First-principles data

| Crystal | Case | Functional | Remark | Result |
|---|---|---|---|---|
| amorphous In-Ga-Zn-O (In:Ga:Zn = 2:1:3) | Zn atom (bonded to 4 O; 3.37 Å from the defect) at an O vacancy (charge 0; the missing O was bonded to 2 In, 1 Ga and 1 Zn; nearest metals In at 1.9 Å, In at 2.2 Å, Ga at 2.4 Å, Zn at 3.0 Å and Zn at 3.4 Å) | HSE06 on r²SCAN geometries | such values missed their lab check; a learned potential made the glass; includes a lasting rearrangement of the glass | ⁶⁷Zn NQCC (C_Q) 21.4 MHz |
| t-ZrO2:Sc (P42/nmc) with 6.25% Sc on the cation sublattice and 1.56% charge-compensating V_O on the O sublattice | -1% biaxial strain relative to the polar phase's (111) plane, lowest-energy orientation for this phase, one Zr30Sc2O63 SQS cell | DFT (LDA) | the same calculation in r2SCAN+rVV10 missed its lab check | mean static dielectric constant at fixed strain 38.3; strain-clamped static relative permittivity normal to the film, c axis at about 55° to the normal 43.0; lowest principal static dielectric constant at constant strain 21.5; intermediate principal low-frequency dielectric constant at constant strain, ionic plus electronic 39.3; highest principal component of the static clamped-strain permittivity 54.2 |